First-principles data

## zinc blende indium phosphide, under uniaxial strain of +2% in the [111] direction
PBE+D3(BJ) results
electron effective mass: 0.04 m_e
experiment: unstrained InP (zincblende, F-43m): electron mass 0.077 m_e (300 K)